{"formula": "SnWO4", "sg": "Cmmm, #65", "xc": "r2SCAN", "transverse speed of sound in a polycrystal [km/s]": 3.330, "elastic Debye temperature [K]": 487.2}
{"formula": "PbSi3Ge4", "sg": "R3m, #160", "case": "biaxial ε_∥ = -1.5%, (0001) plane", "xc": "LAK", "calculated band gap [eV]": 0.00}
{"formula": "Sn3Si3Ge2", "sg": "Cm, #8", "xc": "PBEsol+SOC", "density of states within about 0.4 eV of the Fermi level [states/eV per atom]": 0.090}
{"formula": "ZrRhNiCu", "sg": "Pmmm", "case": "+1.5% uniaxial strain along [001]", "xc": "PBEsol+DMFT", "largest lasting moment of a d shell in the paramagnet [μB]": 0.000, "largest instantaneous moment of a d shell [μB]": 1.177, "mass enhancement of the quasiparticles": 1.058}
{"formula": "Ga3P2Sb", "sg": "P3m1, #156", "xc": "PBEsol", "volume [Å³ per atom]": 22.8}
{"formula": "Ge2S3Te", "sg": "Pm, #6", "xc": "rVV10", "remark": "without LO-TO splitting", "highest zone-center phonon [cm⁻¹]": 332}
{"formula": "SbNO", "sg": "P32, #145", "xc": "PBEsol", "remark": "doubtful", "static dielectric constant": 10.5}
{"formula": "SnSi7", "sg": "Cm, #8", "case": "biaxial ε_∥ = -0.8%, (001) plane", "xc": "B3PW91", "calculated band gap [eV]": 1.22}